Simulation summary

Compound & Symmetry & System & Theory & Remark & Result \\
\hline
gas-phase reaction Nb(CH3)3Cl2 → Nb(CH3)2Cl2 + CH3 & - & - & r2SCAN+rVV10//PBE0-D3(BJ) & not checked against measurements & heat of reaction, ΔH, at 298 K 191.5 kJ/mol \\
the reaction Ru(tmm)(CO)3* + O* → Ru(CH2C(CH)CH2)(CO)3* + OH* on Ru(10-11) & - & tmm: trimethylenemethane & RPBE//rev-vdW-DF2 & this method puts whole depositions too far uphill & ΔEr (each adsorbed species calculated separately) -0.08 eV \\
clean (111) surface of copper & - & surface Cu atom (bonded to 9 Cu, and to C and Al of the adsorbate; 0.3 Å above the adsorbate-free surface's top heavy atom) beside intact adsorbed AlEt3, coverage 1.14 × 10¹⁴ cm⁻² & RPBE ΔSCF on r2SCAN+rVV10 geometries & its lab check passed, but had no case like this & Cu 2p3/2 XPS peak position on a Fermi-referenced binding-energy scale calibrated with one measured line 932.78 eV; ΔBE(Cu 2p3/2) vs. the substrate peak -0.03 eV \\
C on Se's site beside a vacancy of Se in the same plane in free-standing monolayer 2H-WSe2 & - & - & rev-vdW-DF2 & not checked against measurements & E_bind (positive if bound) for neutral defects -0.02 eV \\
the reaction PH* → H* + P* on Si-terminated NiSi2(111) & - & - & RPBE//rev-vdW-DF2 & - & energy barrier for the surface reaction from the adsorbed initial state 0.15 eV \\
BO* + * → B* + O* on Ir(111), with * a surface site & - & - & optB88-vdW//rev-vdW-DF2 & not checked against measurements & ΔEr (each adsorbed species calculated separately) 1.14 eV \\
elementary step Ti(CH₃)Cl₃* + H* → TiCl₃* + CH₄* on C49-phase TiSi₂(021) with Si termination (axis order a < c < b) & - & - & r2SCAN+rVV10//rev-vdW-DF2 & this method puts whole depositions too far uphill; the surface itself rearranges & ΔEr (each adsorbed species calculated separately) -1.43 eV \\
interstitial-type O defect near the boundary of non-crystalline SiO₂ on non-crystalline InGaZnO₄ & - & 3.2 Å into the amorphous InGaZnO4 from interface 2, bonded to 2 In + 1 O at charge +1, bonded to 3 In + 1 Zn at charge -2 & HSE & one site in one model; one charge is only metastable; the glass itself may hold the carrier; includes a wider rearrangement of the stack; this method missed its lab check & (0/-1) charge transition level above the VBM of amorphous InGaZnO₄ 3.10 eV; depth of the (0/-1) defect level below the conduction band edge of amorphous InGaZnO₄ -0.48 eV; (0/-1) charge transition level above the VBM of amorphous SiO₂ 4.27 eV; depth of the (0/-1) defect level below the conduction band edge of amorphous SiO₂ 3.20 eV \\
otherwise H-covered 4H-SiC(0001) with bilayer steps & - & reaction SiH3Cl(g) → SiH3* + Cl* (dissociative adsorption; SiH3 goes to the C atom and Cl to the Si atom) at an atom of a step's edge and a top atom bonded to it (bare C and bare Si), 2.62 nm² cell & HSE06-D3(BJ)//r2SCAN+rVV10 & not checked against measurements & reactant adsorption energy (negative if bound) -0.90 eV; reaction energy with the separated reactants as the zero of energy, to the product -3.08 eV \\
O interstitial defect in amorphous InGaZnO₄ & - & at a site where it rests at charge 0 as a peroxide ion, with O bonded to Ga at 1.94 Å, Ga at 2.32 Å, and O bonded to Ga at 1.89 Å, Zn at 2.27 Å, Zn at 2.36 Å & r²SCAN & a learned potential made the glass; not checked against measurements, and a related check on crystals missed; one site in one model & transition level (0/2-) above Ev 0.49 eV \\
the reaction Ta((CH3)3CNH)N* → Ta((CH3)3CN)N* + H* on N-terminated ε-TaN(10-11) & - & - & RPBE//rev-vdW-DF2 & this method puts whole depositions too far uphill & ΔEr (each adsorbed species calculated separately) -0.74 eV \\
amorphous In-Ga-Zn oxide (In:Ga:Zn = 1:1:4) & - & O atom (bonded to 1 Ga and 3 Zn; 3.47 Å from the defect) at interstitial H (charge +1; as a hydroxyl; nearest metals Zn at 2.3 Å, Zn at 2.4 Å, Zn at 2.4 Å, Zn at 2.6 Å and Zn at 2.7 Å) & r²SCAN & not checked against measurements; a learned potential made the glass; includes a lasting rearrangement of the glass; without the cell's charged background, about 0.2 eV higher per unit of positive charge; with the core hole its sign may differ & O 1s binding energy shift without final-state effects, relative to the O average in the defect-free film -0.04 eV; defect-induced initial-state shift in the O 1s binding energy of the same atom -0.03 eV \\
amorphous Si3N4 with 4.3 NH2 and 4.3 NH per nm² & - & tetrakis(dimethylamido)hafnium adsorbed on a full inhibitor layer of 1,2,4-triazole (bound by triazole + NH2* → C2H2N3* + NH3; 3.4 per nm²), 1.16 nm² cell & r2SCAN+rVV10 & one patch of a glass that a learned potential made; the slab has a lower form & shortest Hf–N distance between the molecule and an inhibitor (Hf in the molecule, N in the inhibitor) 2.46 Å; z(Hf, precursor) − z(top heavy atom, undisturbed layer) 1.9 Å; Q_Bader(adsorbate) 0.01 e \\
amorphous SiO2 with 4.1 F per nm² & - & etch step (*O)SiF3 + HCl(g) → *OH + SiClF3(g) (HCl breaking the last Si-O back bond; once the site has reacted with 1 HF), at the Si that starts bonded to F at 1.56, F at 1.57, F at 1.57 and O at 1.61 Å, whose 1.61 Å bond breaks, 1.45 nm² cell & HSE06-D3(BJ)//r2SCAN+rVV10 & r2SCAN+rVV10 missed its lab check on barriers; one patch of a glass that a learned potential made; one site of one small amorphous model; the surface is metastable, as it has a lower form & barrier height ΔE‡ above the adsorbed pre-reaction complex 1.35 eV; barrier height relative to the separated reactants 1.17 eV; transition-state energy relative to the adsorbed products 1.27 eV \\
In₂O₃ with an amorphous structure & - & In atom (bonded to 6 O; 3.68 Å from the defect) at interstitial H (charge -1; as H on metal; nearest metals In at 1.9 Å, In at 2.0 Å, In at 2.9 Å, In at 3.1 Å and In at 3.1 Å) & r²SCAN & such values missed their lab check, which had only other elements; a learned potential made the glass; usually not the lowest form at this charge & QCC C_Q for In-115 206 MHz; quadrupolar asymmetry parameter ηQ 0.73 \\
α-AlF₃(011̄2) + 1 AlF₃ & - & ligand transfer F* + SiHCl(CH3)2 → H* + SiFCl(CH3)2, which hands H to the added Al atom (originally bonded to 5 F), 1.92 nm² slab cell & ωB97M-V//r2SCAN+rVV10 & not checked against measurements & reactant adsorption energy before reaction (negative means binding) -1.07 eV; overall reaction energy, separated reactants to separated products 0.24 eV; E(adsorbed products) − E(separated reactants) -1.10 eV; desorption energy of the gaseous reaction product 1.33 eV \\
polar orthorhombic (Pca21) ZrO₂ with Nb on 12.5% of the cation sites and N on 6.25% of the anion sites & - & cell and ions relaxed to zero stress, single Zr₂₈Nb₄O₆₀N₄ SQS cell & DFT-LDA & - & mean strain-clamped static permittivity, electronic plus ionic 26.7; static dielectric constant along the long a axis at fixed strain 23.1; strain-clamped static dielectric constant εbb 28.8; static dielectric constant along the polar c axis at fixed strain 28.3 \\
alpha-Ga2O3 & R-3c & Sb on Ga's site, charge +2, no free-carrier scattering, 1e20 defects/cm³ & r2SCAN + T-matrix and Boltzmann transport & this method missed its lab check on dopants that give free carriers; the defect's scattering is probably a little low & 300 K lattice thermal conductivity k⊥c 15.0 W/(m K); c-axis lattice thermal conductivity κL at 300 K 15.8 W/(m K) \\
F-terminated α-Al₂O₃(0001) (15.3 F/nm²) & - & reaction Al* + 3 F* + 2 PMe3(g) → Al vacancy + AlF3(PMe3)2(g) at a top Al atom (originally bonded to 3 O and 3 F), 1.37 nm² slab cell & RPBE//r2SCAN+rVV10 & not checked against measurements & overall reaction energy per removed atom 0.84 eV \\
reaction Ru(cyclo[C(CHCH3)CHCHCHCH])* → Ru* + cyclo[C(CHCH3)CHCHCHCH]* on Al-terminated RuAl(100) precovered with 7.4 Al per nm² & - & slab cell with a surface area of 1.07 nm² & r2SCAN+rVV10//rev-vdW-DF2 & the same calculation in rev-vdW-DF2 missed its lab check on clean surfaces' barriers; an adsorbed state may be short-lived; a lower path, on which other bonds change too, may exist; only an estimate, as no saddle converged & reverse Ea relative to isolated adsorbed products 1.06 eV \\
MgO & Fm-3m & N on O's site next to a vacancy of Mg, charge -2, spin 1/2, about C4v symmetry, nucleus: N with 5 Mg at 2.09 to 2.10 Å, part of the defect and with the most spin & r2SCAN on HSE06 geometries & in a test radical the isotropic part was over 25% off the all-electron value & ¹⁴N isotropic hyperfine coupling constant 45.0 MHz; axial part b of the ¹⁴N hyperfine interaction (A∥ = a_iso + 2b) 37.5 MHz \\
F adatom on Mo(110) already carrying 6.2 I atoms/nm² & - & slab cell with a surface area of 1.12 nm² & r2SCAN+rVV10//rev-vdW-DF2 & the same calculation in rev-vdW-DF2 missed its lab check on clean surfaces & adsorption energy, with more negative values meaning stronger binding -4.77 eV; shift in adsorption energy vs. the clean surface (positive if weaker) 0.37 eV \\
HCOOH adsorbed at the bare (1̄11) face of monoclinic ZrO₂ & - & 0.75 intact molecules per nm² & rev-vdW-DF2//r2SCAN+rVV10 & at best metastable, as a reacted form is lower in r2SCAN+rVV10 & Ead (negative values indicate attraction to the surface) -1.22 eV \\
CpH adsorbed on Si-terminated hexagonal MoSi2(10-11) & - & - & rev-vdW-DF2 & - & ΔZPE of adsorption 0.06 eV; net charge of the adsorbed species by Bader analysis -1.09 e; Δφ on adsorption at 1.07 nm² per adsorbate -0.62 eV; upper end of the adsorbate's harmonic vibrational spectrum 3106 cm⁻¹ \\